Calculated properties

Calculations on N_i in a-HfO2/a-SiO2 between (001)-oriented TiN electrodes with an O excess of 1.7 nm⁻² (in the electrode's outer plane at interface 2 (with the amorphous SiO2), 8.6×10¹³ per cm²) with DFT (PBEsol) (remark: one site in one model) yield a charge state of the N atom by Bader charge partitioning of -1.12 e.